DFT results

When As substituting for Ga in MnGaGe [P4/nmm] (1 in 8) is calculated with PBEsol+DMFT, the largest persistent d-electron local moment in the paramagnet is 1.626 μB and the maximum instantaneous local moment of a d shell is 2.417 μB.
We ran evGW@r2SCAN on Rh at the Ge position (Rh(Ge)) in hafnium germanate [C2/c] (1 in every 4 substituted) and found that its computed HOMO-LUMO energy gap ΔEHL is 2.355 eV.
When Si at the Al position (Si(Al)) in Al1 Co3 Sc2 [R-3m] (1 in every 4 substituted) is calculated with BLYP, the DOS within ~0.4 eV of EF is 1.133 states/eV per atom.
When Mg2Zn2SnHg3Te8 [C2] is calculated with DFT (PBEsol), the E_f is -0.32 eV atom⁻¹.
We ran DFT (PBEsol) on the (11-20) surface of InGeTe2 [R-3m] (6.4 Å film) and found that its surface energy per unit area is 0.43 J/m^2.
When Ba4 I5 Sb1 [C2/m] is calculated with r2SCAN+rVV10 (remark: doubtful: it includes the strain energy of another functional's geometry), the E_f is -2.07 eV atom⁻¹.
We ran r2SCAN meta-GGA on the (0001) surface of La2Pd6B [R-3m] (15.4 Å film) and found that its average nearest-neighbor distance is 2.342 Å, its film thickness t from the outermost nuclear positions is 13.35 Å and its closest atom–atom distance is 2.131 Å.
We ran DFT (PBEsol) on a neutral Si monovacancy (V(Si)) in Au2 Np1 Si2 [I4/mmm] (25 atoms/cell) and found that its mean radial displacement of the defect's first coordination shell (positive outward) is -0.298 Å and its largest atomic shift in the host crystal is 0.704 Å.